| formula | case | functional | remark | result |
|---|---|---|---|---|
| gaseous Sn(OH)(iPr-amd) | name: (N,N'-diisopropylacetamidinato)(hydroxo)tin | binary-encounter-Bethe (BEB) theory on G0W0 levels//ωB97X-D3(BJ) | not checked against measurements | electron-impact ionization rate constant (Maxwellian EEDF, T_e = 2 eV) 1.1e-15 m³/s; electron-impact ionization rate constant (Maxwellian EEDF, T_e = 3 eV) 7.8e-15 m³/s; electron-impact ionization rate constant (Maxwellian EEDF, T_e = 5 eV) 4.7e-14 m³/s; electron-impact ionization rate constant (Maxwellian EEDF, T_e = 10 eV) 2.3e-13 m³/s |
| amorphous In-Zn oxide (In:Zn = 1:2) | O atom (neighbours Zn at 1.97 Å (which has 4 O), Zn at 2.03 Å (4 O), In at 2.11 Å (5 O), In at 2.31 Å (6 O); 2.23 Å from the defect) at an O vacancy (charge +2; the missing O was bonded to 2 In and 2 Zn; nearest metals Zn at 1.7 Å, In at 2.2 Å, In at 2.3 Å, Zn at 2.9 Å and Zn at 3.2 Å), 1 eV broadening, energy scale calibrated to ZnO's measured peak | r²SCAN with a full core hole | such values missed their lab check; a learned potential made the glass | oxygen K-edge XAS onset (0.25 Mb cross-section threshold) 531.77 eV; center of gravity of the O K-edge absorption from 528 to 548 eV 538.29 eV; O K-edge XANES peak energy (peak 1 of 4) 534.1 eV; position of the 2nd of 4 oxygen K-edge absorption peaks 537.8 eV; O K-edge XANES peak position (peak 3 of 4) 542.9 eV; O K-edge NEXAFS peak position (4th of 4) 546.2 eV |
| rocksalt (RS) AlN supercell with substitutional doping of 2.08 Hf per 100 cations and 2.08 C per 100 anions | 0 GPa, Al47HfCN47 quasirandom supercell, single configuration | HSE06 on r²SCAN+rVV10 geometries | the same calculation in r2SCAN+rVV10 missed its lab check | relative energy with respect to the wurtzite phase 294.1 meV per formula unit |
| amorphous In-Ga-Zn-O (In:Ga:Zn = 10:1:1) | O atom (neighbours Ga at 1.87 Å (which has 4 O), Zn at 1.89 Å (4 O), In at 2.24 Å (5 O), In at 2.55 Å (5 O)), melt-quench model no. 7, without defects, 1 eV smearing, energy calibration from the experimental ZnO peak position | r²SCAN with a full core hole | such values missed their lab check; a learned potential made the glass | oxygen K-edge XAS onset (0.25 Mb cross-section threshold) 532.04 eV; center of gravity of the O K-edge absorption from 528 to 548 eV 538.59 eV; O K-edge XANES peak energy (peak 1 of 3) 533.9 eV; position of the 2nd of 3 oxygen K-edge absorption peaks 537.8 eV; O K-edge XANES peak position (peak 3 of 3) 544.5 eV |